Computed values

With DFT (LDA), we obtain for SnPd2Li (110) (Fm-3m) (6.6 Å film) a work function of 4.41 eV. With r2SCAN+rVV10, we obtain for Mo5W3N8 (Pm) a density of states within about 0.4 eV of the Fermi level of 0.370 states/eV per atom. Calculations on BiSbS3 (Cm) with r2SCAN+D3(BJ) yield a density of 5.533 g/cm³, a mean distance to the nearest neighbour of 2.538 Å, a lattice constant a of 14.44 Å, a lattice constant b of 3.848 Å, a lattice constant c of 9.265 Å and a β of the conventional cell of 95.29 °. With rev-vdW-DF2, we obtain for ReCu2Br6 (R-3) a formation energy of -0.47 eV/atom. With DFT (r2SCAN), we obtain for the (100) surface of RuNi2Si6 (I4/mmm) (7.8 Å film) (remark: doubtful: it includes the strain energy of another functional's geometry) a surface energy of 1.39 J/m2. Calculations on PbAu4Ge (I-4m2) with DFT-PBEsol yield an energy of mixing from Au2Pb and Au2Ge in the Fd-3m structure of -3.084 meV/atom. Calculations on a neutral O vacancy (next to 1 Ge and 2 Sn) in HfSn2GeO8 (Immm) (24-atom cell, from the pure elements) with DFT-PBEsol yield a formation energy of 3.99 eV. With DFT-PBEsol, we obtain for Cs2SiAsP (Ima2) a mean electron effective mass of 0.55 m_e. With DFT (LDA), we obtain for a nanosheet of Sn2Ge2SeS3 (remark: doubtful) an ionization energy of 4.94 eV. With DFT (LDA), we obtain for a nanosheet of ZrHfS2Se2 (C2/m) (2 layers) a calculated band gap of 0.30 eV. With PBE+D3(BJ), we obtain for a nanosheet of In4Te2SeS (Cm) (1 layer) a mean distance to the nearest neighbour of 2.703 Å, a height between the outermost atoms of 5.525 Å, a lattice constant a of 4.119 Å and a lattice constant b of 7.130 Å. Experimentally, bulk GaAs (zincblende, F-43m) has a band gap of 1.43 eV. With DFT-PBEsol, we obtain for the (11-20) surface of wurtzite GaAs (P63mc) (8.0 Å film) a calculated band gap of 1.38 eV.